Calculated properties

Boltzmann equation in r2SCAN, with Al's mass set to 69.7 gives chalcopyrite Ga0.5Al0.5P (temperature: 300, grain: 20, mass of: Al, mass: 69.7) an orientation-averaged phonon thermal conductivity at 300 K from the Boltzmann transport equation using r²SCAN and a modified mass for one element of 103.96 W/m-K, a largest principal value of the r2SCAN BTE lattice thermal conductivity tensor at 300 K with the mass of one element artificially altered of 105.76 W/m-K, a lowest directional κL at 300 K (r2SCAN, phonon BTE, mass of one element altered) of 100.38 W/m-K, a ratio of maximum to minimum directional lattice thermal conductivity at 300 K from the Boltzmann transport equation with r2SCAN and an altered atomic mass for one element of 1.05, an orientationally averaged lattice thermal conductivity κl at 300 K with monoisotopic elements and mass substitution on one species (Peierls–Boltzmann equation, r2SCAN) of 109.36 W/m-K and a mean fractional linewidth ⟨Γ/ω⟩ at T = 300 K from the phonon BTE (r2SCAN, one element assigned a different mass) of 0.60 %. Boltzmann equation in r2SCAN, with Pt's mass set to 75 gives CaPt3O6 (calcium platinum oxide) (Cmmm) (temperature: 300, mass of: Pt, mass: 75.0) an orientation-averaged phonon thermal conductivity at 300 K from the Boltzmann transport equation using r²SCAN and a modified mass for one element of 44.15 W/m-K, a largest principal value of the r2SCAN BTE lattice thermal conductivity tensor at 300 K with the mass of one element artificially altered of 52.21 W/m-K, a lowest directional κL at 300 K (r2SCAN, phonon BTE, mass of one element altered) of 38.12 W/m-K, a ratio of maximum to minimum directional lattice thermal conductivity at 300 K from the Boltzmann transport equation with r2SCAN and an altered atomic mass for one element of 1.37, an orientationally averaged lattice thermal conductivity κl at 300 K with monoisotopic elements and mass substitution on one species (Peierls–Boltzmann equation, r2SCAN) of 44.66 W/m-K and a mean fractional linewidth ⟨Γ/ω⟩ at T = 300 K from the phonon BTE (r2SCAN, one element assigned a different mass) of 0.55 %. Boltzmann equation in r2SCAN, with Ba's mass set to 226 gives Sn3Ca2BaTe3O18 (P312) (temperature: 300, mass of: Ba, mass: 226.0) an orientation-averaged phonon thermal conductivity at 300 K from the Boltzmann transport equation using r²SCAN and a modified mass for one element of 5.20 W/m-K, a largest principal value of the r2SCAN BTE lattice thermal conductivity tensor at 300 K with the mass of one element artificially altered of 6.71 W/m-K, a lowest directional κL at 300 K (r2SCAN, phonon BTE, mass of one element altered) of 2.19 W/m-K, a ratio of maximum to minimum directional lattice thermal conductivity at 300 K from the Boltzmann transport equation with r2SCAN and an altered atomic mass for one element of 3.07, an orientationally averaged lattice thermal conductivity κl at 300 K with monoisotopic elements and mass substitution on one species (Peierls–Boltzmann equation, r2SCAN) of 5.30 W/m-K and a mean fractional linewidth ⟨Γ/ω⟩ at T = 300 K from the phonon BTE (r2SCAN, one element assigned a different mass) of 0.96 %. Boltzmann equation in r2SCAN, with In's mass set to 63.5 predicts that CuInCr4S8 (copper indium chromium sulfide) (F-43m) (temperature: 300, mass of: In, mass: 63.5) (remark: without scattering by spins) has an orientation-averaged phonon thermal conductivity at 300 K from the Boltzmann transport equation using r²SCAN and a modified mass for one element of 12.57 W/m-K, a largest principal value of the r2SCAN BTE lattice thermal conductivity tensor at 300 K with the mass of one element artificially altered of 12.57 W/m-K, a lowest directional κL at 300 K (r2SCAN, phonon BTE, mass of one element altered) of 12.57 W/m-K, a ratio of maximum to minimum directional lattice thermal conductivity at 300 K from the Boltzmann transport equation with r2SCAN and an altered atomic mass for one element of 1.00, an orientationally averaged lattice thermal conductivity κl at 300 K with monoisotopic elements and mass substitution on one species (Peierls–Boltzmann equation, r2SCAN) of 12.66 W/m-K and an a-axis lattice thermal conductivity κ_lat at 300 K with mass substitution on one element (r2SCAN, phonon BTE) of 12.57 W/m-K. Boltzmann equation in r2SCAN, with P's mass set to 14 gives zinc-blende boron monophosphide (F-43m) (temperature: 300, grain: 20, mass of: P, mass: 14.0) an orientation-averaged phonon thermal conductivity at 300 K from the Boltzmann transport equation using r²SCAN and a modified mass for one element of 509.73 W/m-K, a largest principal value of the r2SCAN BTE lattice thermal conductivity tensor at 300 K with the mass of one element artificially altered of 509.73 W/m-K, a lowest directional κL at 300 K (r2SCAN, phonon BTE, mass of one element altered) of 509.73 W/m-K, a ratio of maximum to minimum directional lattice thermal conductivity at 300 K from the Boltzmann transport equation with r2SCAN and an altered atomic mass for one element of 1.00, an orientationally averaged lattice thermal conductivity κl at 300 K with monoisotopic elements and mass substitution on one species (Peierls–Boltzmann equation, r2SCAN) of 745.53 W/m-K and a mean fractional linewidth ⟨Γ/ω⟩ at T = 300 K from the phonon BTE (r2SCAN, one element assigned a different mass) of 0.08 %. Boltzmann equation in r2SCAN+rVV10, with Mg's mass set to 112.4 gives intermetallic Sr2MgBi2 (Cmc2_1) (temperature: 300, mass of: Mg, mass: 112.4) an orientation-averaged phonon thermal conductivity at 300 K from the Boltzmann transport equation using r²SCAN and a modified mass for one element of 1.20 W/m-K, a largest principal value of the r2SCAN BTE lattice thermal conductivity tensor at 300 K with the mass of one element artificially altered of 1.59 W/m-K, a lowest directional κL at 300 K (r2SCAN, phonon BTE, mass of one element altered) of 0.90 W/m-K, a ratio of maximum to minimum directional lattice thermal conductivity at 300 K from the Boltzmann transport equation with r2SCAN and an altered atomic mass for one element of 1.77, an orientationally averaged lattice thermal conductivity κl at 300 K with monoisotopic elements and mass substitution on one species (Peierls–Boltzmann equation, r2SCAN) of 1.21 W/m-K and a mean fractional linewidth ⟨Γ/ω⟩ at T = 300 K from the phonon BTE (r2SCAN, one element assigned a different mass) of 1.92 %. Boltzmann equation in r2SCAN, with O's mass set to 40 predicts that Pt3HfO8 (P2/m) (temperature: 300, mass of: O, mass: 40.0) has an orientation-averaged phonon thermal conductivity at 300 K from the Boltzmann transport equation using r²SCAN and a modified mass for one element of 27.46 W/m-K, a largest principal value of the r2SCAN BTE lattice thermal conductivity tensor at 300 K with the mass of one element artificially altered of 53.41 W/m-K, a lowest directional κL at 300 K (r2SCAN, phonon BTE, mass of one element altered) of 8.09 W/m-K, a ratio of maximum to minimum directional lattice thermal conductivity at 300 K from the Boltzmann transport equation with r2SCAN and an altered atomic mass for one element of 6.60, an orientationally averaged lattice thermal conductivity κl at 300 K with monoisotopic elements and mass substitution on one species (Peierls–Boltzmann equation, r2SCAN) of 27.63 W/m-K and a mean fractional linewidth ⟨Γ/ω⟩ at T = 300 K from the phonon BTE (r2SCAN, one element assigned a different mass) of 0.57 %. Boltzmann equation in r2SCAN+rVV10, with Ge's mass set to 28.1 gives zinc-blende GeC (F-43m) (temperature: 300, mass of: Ge, mass: 28.1) an orientation-averaged phonon thermal conductivity at 300 K from the Boltzmann transport equation using r²SCAN and a modified mass for one element of 360.73 W/m-K, a largest principal value of the r2SCAN BTE lattice thermal conductivity tensor at 300 K with the mass of one element artificially altered of 360.73 W/m-K, a lowest directional κL at 300 K (r2SCAN, phonon BTE, mass of one element altered) of 360.73 W/m-K, a ratio of maximum to minimum directional lattice thermal conductivity at 300 K from the Boltzmann transport equation with r2SCAN and an altered atomic mass for one element of 1.00, an orientationally averaged lattice thermal conductivity κl at 300 K with monoisotopic elements and mass substitution on one species (Peierls–Boltzmann equation, r2SCAN) of 487.49 W/m-K and a mean fractional linewidth ⟨Γ/ω⟩ at T = 300 K from the phonon BTE (r2SCAN, one element assigned a different mass) of 0.15 %. Boltzmann equation in r2SCAN+rVV10, with P's mass set to 1 predicts that ordered InAs0.5P0.5 (P-4m2) (temperature: 300, mass of: P, mass: 1.0) has an orientation-averaged phonon thermal conductivity at 300 K from the Boltzmann transport equation using r²SCAN and a modified mass for one element of 36.78 W/m-K, a largest principal value of the r2SCAN BTE lattice thermal conductivity tensor at 300 K with the mass of one element artificially altered of 37.67 W/m-K, a lowest directional κL at 300 K (r2SCAN, phonon BTE, mass of one element altered) of 35.01 W/m-K, a ratio of maximum to minimum directional lattice thermal conductivity at 300 K from the Boltzmann transport equation with r2SCAN and an altered atomic mass for one element of 1.08, an orientationally averaged lattice thermal conductivity κl at 300 K with monoisotopic elements and mass substitution on one species (Peierls–Boltzmann equation, r2SCAN) of 36.89 W/m-K and a mean fractional linewidth ⟨Γ/ω⟩ at T = 300 K from the phonon BTE (r2SCAN, one element assigned a different mass) of 1.00 %. Boltzmann equation in r2SCAN+rVV10, with Mg's mass set to 112.4 gives MgIn2SnP4 (magnesium indium tin phosphide) (I-42m) (temperature: 300, mass of: Mg, mass: 112.4) an orientation-averaged phonon thermal conductivity at 300 K from the Boltzmann transport equation using r²SCAN and a modified mass for one element of 30.28 W/m-K, a largest principal value of the r2SCAN BTE lattice thermal conductivity tensor at 300 K with the mass of one element artificially altered of 30.58 W/m-K, a lowest directional κL at 300 K (r2SCAN, phonon BTE, mass of one element altered) of 30.13 W/m-K, a ratio of maximum to minimum directional lattice thermal conductivity at 300 K from the Boltzmann transport equation with r2SCAN and an altered atomic mass for one element of 1.01, an orientationally averaged lattice thermal conductivity κl at 300 K with monoisotopic elements and mass substitution on one species (Peierls–Boltzmann equation, r2SCAN) of 32.52 W/m-K and a mean fractional linewidth ⟨Γ/ω⟩ at T = 300 K from the phonon BTE (r2SCAN, one element assigned a different mass) of 0.33 %. Boltzmann equation in r2SCAN, with Ga's mass set to 102.9 predicts that Ga3Rh5O12 (gallium rhodium oxide) (R3) (temperature: 300, mass of: Ga, mass: 102.9) has an orientation-averaged phonon thermal conductivity at 300 K from the Boltzmann transport equation using r²SCAN and a modified mass for one element of 21.64 W/m-K, a largest principal value of the r2SCAN BTE lattice thermal conductivity tensor at 300 K with the mass of one element artificially altered of 21.81 W/m-K, a lowest directional κL at 300 K (r2SCAN, phonon BTE, mass of one element altered) of 21.56 W/m-K, a ratio of maximum to minimum directional lattice thermal conductivity at 300 K from the Boltzmann transport equation with r2SCAN and an altered atomic mass for one element of 1.01, an orientationally averaged lattice thermal conductivity κl at 300 K with monoisotopic elements and mass substitution on one species (Peierls–Boltzmann equation, r2SCAN) of 21.82 W/m-K and a mean fractional linewidth ⟨Γ/ω⟩ at T = 300 K from the phonon BTE (r2SCAN, one element assigned a different mass) of 0.83 %. Boltzmann equation in r2SCAN, with Se's mass set to 127.6 predicts that Be4Te3Se (P-43m) (temperature: 300, mass of: Se, mass: 127.6) has an orientation-averaged phonon thermal conductivity at 300 K from the Boltzmann transport equation using r²SCAN and a modified mass for one element of 49.06 W/m-K, a largest principal value of the r2SCAN BTE lattice thermal conductivity tensor at 300 K with the mass of one element artificially altered of 49.06 W/m-K, a lowest directional κL at 300 K (r2SCAN, phonon BTE, mass of one element altered) of 49.06 W/m-K, a ratio of maximum to minimum directional lattice thermal conductivity at 300 K from the Boltzmann transport equation with r2SCAN and an altered atomic mass for one element of 1.00, an orientationally averaged lattice thermal conductivity κl at 300 K with monoisotopic elements and mass substitution on one species (Peierls–Boltzmann equation, r2SCAN) of 69.59 W/m-K and a mean fractional linewidth ⟨Γ/ω⟩ at T = 300 K from the phonon BTE (r2SCAN, one element assigned a different mass) of 0.37 %. Boltzmann equation in r2SCAN, with Si's mass set to 65.4 predicts that ZnSiN2 (I-42d) (temperature: 300, mass of: Si, mass: 65.4) has an orientation-averaged phonon thermal conductivity at 300 K from the Boltzmann transport equation using r²SCAN and a modified mass for one element of 60.32 W/m-K, a largest principal value of the r2SCAN BTE lattice thermal conductivity tensor at 300 K with the mass of one element artificially altered of 65.46 W/m-K, a lowest directional κL at 300 K (r2SCAN, phonon BTE, mass of one element altered) of 57.74 W/m-K, a ratio of maximum to minimum directional lattice thermal conductivity at 300 K from the Boltzmann transport equation with r2SCAN and an altered atomic mass for one element of 1.13, an orientationally averaged lattice thermal conductivity κl at 300 K with monoisotopic elements and mass substitution on one species (Peierls–Boltzmann equation, r2SCAN) of 64.18 W/m-K and a mean fractional linewidth ⟨Γ/ω⟩ at T = 300 K from the phonon BTE (r2SCAN, one element assigned a different mass) of 0.69 %. Boltzmann equation in r2SCAN, with Zn's mass set to 28 gives chalcopyrite zinc silicon diphosphide (I-42d) (temperature: 300, grain: 20, mass of: Zn, mass: 28.0) an orientation-averaged phonon thermal conductivity at 300 K from the Boltzmann transport equation using r²SCAN and a modified mass for one element of 48.94 W/m-K, a largest principal value of the r2SCAN BTE lattice thermal conductivity tensor at 300 K with the mass of one element artificially altered of 50.06 W/m-K, a lowest directional κL at 300 K (r2SCAN, phonon BTE, mass of one element altered) of 48.38 W/m-K, a ratio of maximum to minimum directional lattice thermal conductivity at 300 K from the Boltzmann transport equation with r2SCAN and an altered atomic mass for one element of 1.03, an orientationally averaged lattice thermal conductivity κl at 300 K with monoisotopic elements and mass substitution on one species (Peierls–Boltzmann equation, r2SCAN) of 50.58 W/m-K and a mean fractional linewidth ⟨Γ/ω⟩ at T = 300 K from the phonon BTE (r2SCAN, one element assigned a different mass) of 0.45 %. Boltzmann equation in r2SCAN+rVV10, with Hg's mass set to 112.4 gives BaMgHgSb2 (Pnma) (temperature: 300, mass of: Hg, mass: 112.4) an orientation-averaged phonon thermal conductivity at 300 K from the Boltzmann transport equation using r²SCAN and a modified mass for one element of 0.52 W/m-K, a largest principal value of the r2SCAN BTE lattice thermal conductivity tensor at 300 K with the mass of one element artificially altered of 0.73 W/m-K, a lowest directional κL at 300 K (r2SCAN, phonon BTE, mass of one element altered) of 0.34 W/m-K, a ratio of maximum to minimum directional lattice thermal conductivity at 300 K from the Boltzmann transport equation with r2SCAN and an altered atomic mass for one element of 2.14, an orientationally averaged lattice thermal conductivity κl at 300 K with monoisotopic elements and mass substitution on one species (Peierls–Boltzmann equation, r2SCAN) of 0.52 W/m-K and a mean fractional linewidth ⟨Γ/ω⟩ at T = 300 K from the phonon BTE (r2SCAN, one element assigned a different mass) of 5.44 %. Boltzmann equation in r2SCAN, with Ga's mass set to 27 gives GaAlO3 (gallium aluminum oxide) (R-3) (temperature: 300, mass of: Ga, mass: 27.0) an orientation-averaged phonon thermal conductivity at 300 K from the Boltzmann transport equation using r²SCAN and a modified mass for one element of 23.59 W/m-K, a largest principal value of the r2SCAN BTE lattice thermal conductivity tensor at 300 K with the mass of one element artificially altered of 23.70 W/m-K, a lowest directional κL at 300 K (r2SCAN, phonon BTE, mass of one element altered) of 23.37 W/m-K, a ratio of maximum to minimum directional lattice thermal conductivity at 300 K from the Boltzmann transport equation with r2SCAN and an altered atomic mass for one element of 1.01, an orientationally averaged lattice thermal conductivity κl at 300 K with monoisotopic elements and mass substitution on one species (Peierls–Boltzmann equation, r2SCAN) of 23.69 W/m-K and a mean fractional linewidth ⟨Γ/ω⟩ at T = 300 K from the phonon BTE (r2SCAN, one element assigned a different mass) of 1.04 %. Boltzmann equation in r2SCAN, with Se's mass set to 127.6 predicts that InAgTeSe (I2_12_12_1) (temperature: 300, mass of: Se, mass: 127.6) has an orientation-averaged phonon thermal conductivity at 300 K from the Boltzmann transport equation using r²SCAN and a modified mass for one element of 0.91 W/m-K, a largest principal value of the r2SCAN BTE lattice thermal conductivity tensor at 300 K with the mass of one element artificially altered of 0.93 W/m-K, a lowest directional κL at 300 K (r2SCAN, phonon BTE, mass of one element altered) of 0.88 W/m-K, a ratio of maximum to minimum directional lattice thermal conductivity at 300 K from the Boltzmann transport equation with r2SCAN and an altered atomic mass for one element of 1.06, an orientationally averaged lattice thermal conductivity κl at 300 K with monoisotopic elements and mass substitution on one species (Peierls–Boltzmann equation, r2SCAN) of 0.91 W/m-K and a mean fractional linewidth ⟨Γ/ω⟩ at T = 300 K from the phonon BTE (r2SCAN, one element assigned a different mass) of 6.46 %. Boltzmann equation in r2SCAN+rVV10, with O's mass set to 4 gives TaOBr2 (C2/m) (temperature: 300, mass of: O, mass: 4.0) an orientation-averaged phonon thermal conductivity at 300 K from the Boltzmann transport equation using r²SCAN and a modified mass for one element of 12.36 W/m-K, a largest principal value of the r2SCAN BTE lattice thermal conductivity tensor at 300 K with the mass of one element artificially altered of 21.70 W/m-K, a lowest directional κL at 300 K (r2SCAN, phonon BTE, mass of one element altered) of 0.89 W/m-K, a ratio of maximum to minimum directional lattice thermal conductivity at 300 K from the Boltzmann transport equation with r2SCAN and an altered atomic mass for one element of 24.51, an orientationally averaged lattice thermal conductivity κl at 300 K with monoisotopic elements and mass substitution on one species (Peierls–Boltzmann equation, r2SCAN) of 12.45 W/m-K and a mean fractional linewidth ⟨Γ/ω⟩ at T = 300 K from the phonon BTE (r2SCAN, one element assigned a different mass) of 1.30 %. Boltzmann equation in r2SCAN+rVV10, with Al's mass set to 69.7 gives ordered Ga0.5Al0.5Sb (P-4m2) (temperature: 300, mass of: Al, mass: 69.7) an orientation-averaged phonon thermal conductivity at 300 K from the Boltzmann transport equation using r²SCAN and a modified mass for one element of 37.39 W/m-K, a largest principal value of the r2SCAN BTE lattice thermal conductivity tensor at 300 K with the mass of one element artificially altered of 37.62 W/m-K, a lowest directional κL at 300 K (r2SCAN, phonon BTE, mass of one element altered) of 36.92 W/m-K, a ratio of maximum to minimum directional lattice thermal conductivity at 300 K from the Boltzmann transport equation with r2SCAN and an altered atomic mass for one element of 1.02, an orientationally averaged lattice thermal conductivity κl at 300 K with monoisotopic elements and mass substitution on one species (Peierls–Boltzmann equation, r2SCAN) of 38.08 W/m-K and a mean fractional linewidth ⟨Γ/ω⟩ at T = 300 K from the phonon BTE (r2SCAN, one element assigned a different mass) of 0.48 %. Boltzmann equation in r2SCAN+rVV10, with V's mass set to 24.3 predicts that MgVS2 (magnesium vanadium sulfide) (R-3m) (temperature: 300, grain: 20, mass of: V, mass: 24.3) (remark: without scattering by spins) has an orientation-averaged phonon thermal conductivity at 300 K from the Boltzmann transport equation using r²SCAN and a modified mass for one element of 19.13 W/m-K, a largest principal value of the r2SCAN BTE lattice thermal conductivity tensor at 300 K with the mass of one element artificially altered of 19.61 W/m-K, a lowest directional κL at 300 K (r2SCAN, phonon BTE, mass of one element altered) of 18.19 W/m-K, a ratio of maximum to minimum directional lattice thermal conductivity at 300 K from the Boltzmann transport equation with r2SCAN and an altered atomic mass for one element of 1.08, an orientationally averaged lattice thermal conductivity κl at 300 K with monoisotopic elements and mass substitution on one species (Peierls–Boltzmann equation, r2SCAN) of 20.00 W/m-K and an a-axis lattice thermal conductivity κ_lat at 300 K with mass substitution on one element (r2SCAN, phonon BTE) of 19.61 W/m-K. Boltzmann equation in r2SCAN, with Pt's mass set to 72.6 predicts that Ca2Pt3O8 (calcium platinum oxide) (R-3m) (temperature: 300, mass of: Pt, mass: 72.6) has an orientation-averaged phonon thermal conductivity at 300 K from the Boltzmann transport equation using r²SCAN and a modified mass for one element of 29.05 W/m-K, a largest principal value of the r2SCAN BTE lattice thermal conductivity tensor at 300 K with the mass of one element artificially altered of 34.16 W/m-K, a lowest directional κL at 300 K (r2SCAN, phonon BTE, mass of one element altered) of 18.84 W/m-K, a ratio of maximum to minimum directional lattice thermal conductivity at 300 K from the Boltzmann transport equation with r2SCAN and an altered atomic mass for one element of 1.81, an orientationally averaged lattice thermal conductivity κl at 300 K with monoisotopic elements and mass substitution on one species (Peierls–Boltzmann equation, r2SCAN) of 29.35 W/m-K and a mean fractional linewidth ⟨Γ/ω⟩ at T = 300 K from the phonon BTE (r2SCAN, one element assigned a different mass) of 0.63 %. Boltzmann equation in r2SCAN, with Sn's mass set to 27 gives MgAl2SnP4 (I-4) (temperature: 300, grain: 20, mass of: Sn, mass: 27.0) an orientation-averaged phonon thermal conductivity at 300 K from the Boltzmann transport equation using r²SCAN and a modified mass for one element of 44.42 W/m-K, a largest principal value of the r2SCAN BTE lattice thermal conductivity tensor at 300 K with the mass of one element artificially altered of 44.95 W/m-K, a lowest directional κL at 300 K (r2SCAN, phonon BTE, mass of one element altered) of 43.36 W/m-K, a ratio of maximum to minimum directional lattice thermal conductivity at 300 K from the Boltzmann transport equation with r2SCAN and an altered atomic mass for one element of 1.04, an orientationally averaged lattice thermal conductivity κl at 300 K with monoisotopic elements and mass substitution on one species (Peierls–Boltzmann equation, r2SCAN) of 45.33 W/m-K and a mean fractional linewidth ⟨Γ/ω⟩ at T = 300 K from the phonon BTE (r2SCAN, one element assigned a different mass) of 0.42 %. Boltzmann equation in r2SCAN+rVV10, with Zn's mass set to 112.4 predicts that InZnPS (R3m) (temperature: 300, grain: 20, mass of: Zn, mass: 112.4) has an orientation-averaged phonon thermal conductivity at 300 K from the Boltzmann transport equation using r²SCAN and a modified mass for one element of 12.29 W/m-K, a largest principal value of the r2SCAN BTE lattice thermal conductivity tensor at 300 K with the mass of one element artificially altered of 13.92 W/m-K, a lowest directional κL at 300 K (r2SCAN, phonon BTE, mass of one element altered) of 11.47 W/m-K, a ratio of maximum to minimum directional lattice thermal conductivity at 300 K from the Boltzmann transport equation with r2SCAN and an altered atomic mass for one element of 1.21, an orientationally averaged lattice thermal conductivity κl at 300 K with monoisotopic elements and mass substitution on one species (Peierls–Boltzmann equation, r2SCAN) of 12.67 W/m-K and a mean fractional linewidth ⟨Γ/ω⟩ at T = 300 K from the phonon BTE (r2SCAN, one element assigned a different mass) of 1.25 %. Boltzmann equation in r2SCAN, with Zn's mass set to 24.3 predicts that Mg3ZnO4 (Pm-3m) (temperature: 300, mass of: Zn, mass: 24.3) has an orientation-averaged phonon thermal conductivity at 300 K from the Boltzmann transport equation using r²SCAN and a modified mass for one element of 39.69 W/m-K, a largest principal value of the r2SCAN BTE lattice thermal conductivity tensor at 300 K with the mass of one element artificially altered of 39.69 W/m-K, a lowest directional κL at 300 K (r2SCAN, phonon BTE, mass of one element altered) of 39.69 W/m-K, a ratio of maximum to minimum directional lattice thermal conductivity at 300 K from the Boltzmann transport equation with r2SCAN and an altered atomic mass for one element of 1.00, an orientationally averaged lattice thermal conductivity κl at 300 K with monoisotopic elements and mass substitution on one species (Peierls–Boltzmann equation, r2SCAN) of 41.78 W/m-K and a mean fractional linewidth ⟨Γ/ω⟩ at T = 300 K from the phonon BTE (r2SCAN, one element assigned a different mass) of 1.06 %. Boltzmann equation in r2SCAN+rVV10, with Be's mass set to 72.6 gives BeGeN2 (P-4m2) (temperature: 300, mass of: Be, mass: 72.6) an orientation-averaged phonon thermal conductivity at 300 K from the Boltzmann transport equation using r²SCAN and a modified mass for one element of 74.52 W/m-K, a largest principal value of the r2SCAN BTE lattice thermal conductivity tensor at 300 K with the mass of one element artificially altered of 81.97 W/m-K, a lowest directional κL at 300 K (r2SCAN, phonon BTE, mass of one element altered) of 59.61 W/m-K, a ratio of maximum to minimum directional lattice thermal conductivity at 300 K from the Boltzmann transport equation with r2SCAN and an altered atomic mass for one element of 1.38, an orientationally averaged lattice thermal conductivity κl at 300 K with monoisotopic elements and mass substitution on one species (Peierls–Boltzmann equation, r2SCAN) of 81.45 W/m-K and a mean fractional linewidth ⟨Γ/ω⟩ at T = 300 K from the phonon BTE (r2SCAN, one element assigned a different mass) of 0.60 %. Boltzmann equation in r2SCAN+rVV10, with Se's mass set to 32.1 predicts that Hg2CdZnSe4 (mercury cadmium zinc selenide) (P-42m) (temperature: 300, mass of: Se, mass: 32.1) has an orientation-averaged phonon thermal conductivity at 300 K from the Boltzmann transport equation using r²SCAN and a modified mass for one element of 0.81 W/m-K, a largest principal value of the r2SCAN BTE lattice thermal conductivity tensor at 300 K with the mass of one element artificially altered of 0.93 W/m-K, a lowest directional κL at 300 K (r2SCAN, phonon BTE, mass of one element altered) of 0.57 W/m-K, a ratio of maximum to minimum directional lattice thermal conductivity at 300 K from the Boltzmann transport equation with r2SCAN and an altered atomic mass for one element of 1.63, an orientationally averaged lattice thermal conductivity κl at 300 K with monoisotopic elements and mass substitution on one species (Peierls–Boltzmann equation, r2SCAN) of 0.83 W/m-K and a mean fractional linewidth ⟨Γ/ω⟩ at T = 300 K from the phonon BTE (r2SCAN, one element assigned a different mass) of 4.78 %. Boltzmann equation in r2SCAN+rVV10, with Se's mass set to 32.1 gives molybdenum sulfoselenide (MoSeS) (P-3m1) (temperature: 300, mass of: Se, mass: 32.1) an orientation-averaged phonon thermal conductivity at 300 K from the Boltzmann transport equation using r²SCAN and a modified mass for one element of 56.99 W/m-K, a largest principal value of the r2SCAN BTE lattice thermal conductivity tensor at 300 K with the mass of one element artificially altered of 84.47 W/m-K, a lowest directional κL at 300 K (r2SCAN, phonon BTE, mass of one element altered) of 2.03 W/m-K, a ratio of maximum to minimum directional lattice thermal conductivity at 300 K from the Boltzmann transport equation with r2SCAN and an altered atomic mass for one element of 41.70, an orientationally averaged lattice thermal conductivity κl at 300 K with monoisotopic elements and mass substitution on one species (Peierls–Boltzmann equation, r2SCAN) of 68.27 W/m-K and a mean fractional linewidth ⟨Γ/ω⟩ at T = 300 K from the phonon BTE (r2SCAN, one element assigned a different mass) of 0.20 %. Boltzmann equation in r2SCAN, with Ir's mass set to 102.9 gives Al2Ir2Ru2TiZr (P-4m2) (temperature: 300, mass of: Ir, mass: 102.9) an orientation-averaged phonon thermal conductivity at 300 K from the Boltzmann transport equation using r²SCAN and a modified mass for one element of 22.25 W/m-K, a largest principal value of the r2SCAN BTE lattice thermal conductivity tensor at 300 K with the mass of one element artificially altered of 22.47 W/m-K, a lowest directional κL at 300 K (r2SCAN, phonon BTE, mass of one element altered) of 22.15 W/m-K, a ratio of maximum to minimum directional lattice thermal conductivity at 300 K from the Boltzmann transport equation with r2SCAN and an altered atomic mass for one element of 1.01, an orientationally averaged lattice thermal conductivity κl at 300 K with monoisotopic elements and mass substitution on one species (Peierls–Boltzmann equation, r2SCAN) of 24.51 W/m-K and a mean fractional linewidth ⟨Γ/ω⟩ at T = 300 K from the phonon BTE (r2SCAN, one element assigned a different mass) of 0.30 %. Boltzmann equation in r2SCAN+rVV10, with Tl's mass set to 114.8 gives TlIn3P4 (P-43m) (temperature: 300, mass of: Tl, mass: 114.8) an orientation-averaged phonon thermal conductivity at 300 K from the Boltzmann transport equation using r²SCAN and a modified mass for one element of 33.91 W/m-K, a largest principal value of the r2SCAN BTE lattice thermal conductivity tensor at 300 K with the mass of one element artificially altered of 33.91 W/m-K, a lowest directional κL at 300 K (r2SCAN, phonon BTE, mass of one element altered) of 33.91 W/m-K, a ratio of maximum to minimum directional lattice thermal conductivity at 300 K from the Boltzmann transport equation with r2SCAN and an altered atomic mass for one element of 1.00, an orientationally averaged lattice thermal conductivity κl at 300 K with monoisotopic elements and mass substitution on one species (Peierls–Boltzmann equation, r2SCAN) of 34.10 W/m-K and a mean fractional linewidth ⟨Γ/ω⟩ at T = 300 K from the phonon BTE (r2SCAN, one element assigned a different mass) of 0.32 %. Boltzmann equation in r2SCAN+rVV10, with As's mass set to 121.8 predicts that Al3AgAs2Te2 (P-4m2) (temperature: 300, mass of: As, mass: 121.8) has an orientation-averaged phonon thermal conductivity at 300 K from the Boltzmann transport equation using r²SCAN and a modified mass for one element of 2.85 W/m-K, a largest principal value of the r2SCAN BTE lattice thermal conductivity tensor at 300 K with the mass of one element artificially altered of 3.83 W/m-K, a lowest directional κL at 300 K (r2SCAN, phonon BTE, mass of one element altered) of 0.89 W/m-K, a ratio of maximum to minimum directional lattice thermal conductivity at 300 K from the Boltzmann transport equation with r2SCAN and an altered atomic mass for one element of 4.30, an orientationally averaged lattice thermal conductivity κl at 300 K with monoisotopic elements and mass substitution on one species (Peierls–Boltzmann equation, r2SCAN) of 2.87 W/m-K and a mean fractional linewidth ⟨Γ/ω⟩ at T = 300 K from the phonon BTE (r2SCAN, one element assigned a different mass) of 2.12 %. Boltzmann equation in r2SCAN, with Zn's mass set to 200.6 predicts that Ta2Zr3Hf2ZnO16 (P1) (temperature: 300, mass of: Zn, mass: 200.6) has an orientation-averaged phonon thermal conductivity at 300 K from the Boltzmann transport equation using r²SCAN and a modified mass for one element of 2.83 W/m-K, a largest principal value of the r2SCAN BTE lattice thermal conductivity tensor at 300 K with the mass of one element artificially altered of 3.30 W/m-K, a lowest directional κL at 300 K (r2SCAN, phonon BTE, mass of one element altered) of 2.30 W/m-K, a ratio of maximum to minimum directional lattice thermal conductivity at 300 K from the Boltzmann transport equation with r2SCAN and an altered atomic mass for one element of 1.43, an orientationally averaged lattice thermal conductivity κl at 300 K with monoisotopic elements and mass substitution on one species (Peierls–Boltzmann equation, r2SCAN) of 2.85 W/m-K and a mean fractional linewidth ⟨Γ/ω⟩ at T = 300 K from the phonon BTE (r2SCAN, one element assigned a different mass) of 2.46 %. Boltzmann equation in r2SCAN, with Sr's mass set to 152 predicts that AlLu3SrSiO9 (P2_1/c) (temperature: 300, mass of: Sr, mass: 152.0) has an orientation-averaged phonon thermal conductivity at 300 K from the Boltzmann transport equation using r²SCAN and a modified mass for one element of 1.89 W/m-K, a largest principal value of the r2SCAN BTE lattice thermal conductivity tensor at 300 K with the mass of one element artificially altered of 2.02 W/m-K, a lowest directional κL at 300 K (r2SCAN, phonon BTE, mass of one element altered) of 1.71 W/m-K, a ratio of maximum to minimum directional lattice thermal conductivity at 300 K from the Boltzmann transport equation with r2SCAN and an altered atomic mass for one element of 1.18, an orientationally averaged lattice thermal conductivity κl at 300 K with monoisotopic elements and mass substitution on one species (Peierls–Boltzmann equation, r2SCAN) of 1.90 W/m-K and a mean fractional linewidth ⟨Γ/ω⟩ at T = 300 K from the phonon BTE (r2SCAN, one element assigned a different mass) of 2.80 %.